First-principles data

Crystal, Space group, Case, Functional, Remark, ²⁹Si isotropic hf coupling (A_xx + A_yy + A_zz)/3 [MHz], Anisotropic part b of the silicon-29 hyperfine interaction (where A∥ = a + 2b) [MHz]
3C-SiC, F-43m, "Mg on Si's site, 3C polytype, charge +1, spin 3/2, about Td symmetry, nucleus: Si with 4 C at 1.86 to 1.89 Å, 1.86 Å from the atom with the most spin, mean of 12 alike", PBEsol on HSE06 geometries, the isotropic part lacks core polarization, 5.43, -0.41